Simulation summary

1. monoclinic BaO2Ru2S4 (#5), in the CaRu2S4O2 lattice: PBEsol+DMFT maximum dynamically screened moment of a d shell in the paramagnetic state 0.133 μ_B, max. instantaneous d moment 1.580 μ_B, mass enhancement factor 1.121
2. trigonal C4NbSiTa2 (#156): PBEsol+DMFT maximum dynamically screened moment of a d shell in the paramagnetic state 0.106 μ_B, max. instantaneous d moment 1.648 μ_B, mass enhancement factor 1.022